DFT results

HSE06 (relaxed in HSE06) run on V_O defect in amorphous In-Ga oxide, In/Ga = 1/5, 180-atom supercell, sample 3 (remark: a learned potential made the glass; not checked against measurements; the RPA puts such levels lower in energy) finished: thermodynamic (+2/0) level measured downwards from the conduction band minimum, with the site optimized separately for each charge state = -0.06 eV
binary-encounter-Bethe (BEB) theory on Hartree-Fock orbitals with an ωB97M-V threshold run on gaseous Zr(NHMe)4, name: tetrakis(methylamido)zirconium (remark: not checked against measurements; Hartree-Fock's electronic state may differ from DFT's) finished: maximum total electron ionization cross section σ_max = 25.8 Å², electron energy at the ionization cross section maximum = 76 eV